Simulation summary

trigonal Al$_5$InAs$_6$ (#157) / RPBE / harmonic mean of the directional hole effective masses 0.230 m0
copper tungsten sulfide, 2D form / r2SCAN / harmonic mean of the directional hole effective masses 0.573 m0
rhombohedral Na$_3$H$_6$TaO$_7$ (#146) / PBE (remark: doubtful) / harmonic mean of the directional hole effective masses 4.901 m0
ScGa2AlS6 (R3) / PBE / harmonic mean of the directional hole effective masses 0.889 m0
HfZr3O8 (Amm2), +1.8% shear strain between [001] and [010] / PBEsol (remark: doubtful) / harmonic mean of the directional hole effective masses 1.716 m0
monoclinic CaSnZn$_2$O$_4$ (#12) / LDA (remark: doubtful) / harmonic mean of the directional hole effective masses 1.399 m0
Cs2Ag2TiTe4 (P42/mcm) / LDA (remark: doubtful) / harmonic mean of the directional hole effective masses 0.646 m0
TiSiO4 (Cmmm) / r2SCAN / harmonic mean of the directional hole effective masses 1.851 m0
tetragonal Ba$_3$HfTi$_2$O$_9$ (#123), at p = 3 GPa / LDA (remark: doubtful) / harmonic mean of the directional hole effective masses 1.149 m0
monoclinic Sc$_3$Ga$_2$Al$_3$N$_8$ (#8) / LDA / harmonic mean of the directional hole effective masses 0.480 m0
Na2La2Ti3O10 (I4/mmm) / PBEsol (remark: doubtful) / harmonic mean of the directional hole effective masses 1.651 m0
Pb3S2Se (I4/mmm) / r2SCAN / harmonic mean of the directional hole effective masses 0.148 m0
monoclinic silver antimony sulfide (#15), under uniaxial strain of +0.75% in the [001] direction / PBE / harmonic mean of the directional hole effective masses 1.035 m0 / elastic strain energy 0.122 meV/atom / applied uniaxial stress (σ > 0 for tension) 0.230 GPa
Mg2HfGeO6 (R3), +0.75% biaxial strain in the (0001) plane / PBE (remark: doubtful) / harmonic mean of the directional hole effective masses 1.198 m0
cubic Ba$_2$PbHfO$_6$ (#225) / PBE (remark: doubtful) / harmonic mean of the directional hole effective masses 1.234 m0
CsRbLi4Cl6 (C2/m), +0.5% biaxial strain in the (001) plane / PBE / harmonic mean of the directional hole effective masses 1.287 m0 / elastic strain energy 0.101 meV/atom / average in-plane stress (tensile positive) 0.227 GPa
ReCu2Cl6 (R-3) / r²SCAN+rVV10 (remark: not the ground state) / harmonic mean of the directional hole effective masses 2.105 m0 / highest spin moment of any atom 1.732 μ_B
Sn3Si5 (C2/c), -3.6% uniaxial strain along [100] / PBE (remark: doubtful: the gap is so narrow that the bands may be inverted) / harmonic mean of the directional hole effective masses 0.134 m0
Ce2TiO6 (P-3m1) / BLYP+U / harmonic mean of the directional hole effective masses 1.265 m0
orthorhombic PbAl$_2$S$_4$ (#66), (001)-plane biaxial strain: +1% / PBEsol / harmonic mean of the directional hole effective masses 0.785 m0 / elastic strain energy 1.205 meV/atom / average in-plane stress (tensile positive) 0.928 GPa
ZrO2 (Pca21), +0.5% biaxial strain in the (001) plane / r2SCAN / harmonic mean of the directional hole effective masses 1.931 m0 / elastic strain energy 0.781 meV/atom / average in-plane stress (tensile positive) 2.142 GPa
Ba3Ti2SnO9 (Cmmm) / PBE (remark: doubtful) / harmonic mean of the directional hole effective masses 1.214 m0
FeAsS (P21/c), -2% biaxial strain in the (100) plane / LDA (remark: doubtful) / harmonic mean of the directional hole effective masses 0.872 m0 / elastic strain energy 16.93 meV/atom
monoclinic Mg$_2$CdZn$_3$O$_6$ (#8) / vdW-DF-cx / harmonic mean of the directional hole effective masses 0.732 m0
wurtzite GaP (P63mc), +1.6% biaxial strain in the (10-10) plane / PBEsol / harmonic mean of the directional hole effective masses 0.229 m0 / elastic strain energy 5.714 meV/atom / average in-plane stress (tensile positive) 2.785 GPa; vs observed: unstrained GaP (F-43m): hole mass = 0.5 m_e (mean value)
ordered Hf$_{0.5}$Zr$_{0.5}$Se$_2$, 2D form, +1% uniaxial strain along the shortest lattice vector / LDA (remark: doubtful: the gap is so narrow that the bands may be inverted) / harmonic mean of the directional hole effective masses 0.150 m0
monoclinic magnesium metagermanate (#8), in the MgSiO$_3$ lattice / PBE (remark: doubtful: the gap is so narrow that the bands may be inverted) / harmonic mean of the directional hole effective masses 1.080 m0
trigonal ordered HfS$_{0.5}$Se$_{1.5}$ (#156) / PBE+D3(BJ) (remark: doubtful: the gap is so narrow that the bands may be inverted) / harmonic mean of the directional hole effective masses 0.251 m0
hexagonal AuAlS$_2$ (#194) / PBEsol+D3 / harmonic mean of the directional hole effective masses 0.631 m0 / Voigt–Reuss–Hill shear modulus 20.49 GPa / isotropic Young's modulus in the Voigt–Reuss–Hill (VRH) scheme 57.18 GPa / elastic tensor component C$_{11}$ 122.7 GPa / elastic tensor component C$_{12}$ 41.43 GPa
Y2TaNbO8 (Immm) / PBEsol / harmonic mean of the directional hole effective masses 2.270 m0
corundum-type gallium oxide / PBE+D3(BJ) / harmonic mean of the directional hole effective masses 1.406 m0
tetragonal Pb$_3$In$_2$O$_6$ (#139) / AM05 / harmonic mean of the directional hole effective masses 1.254 m0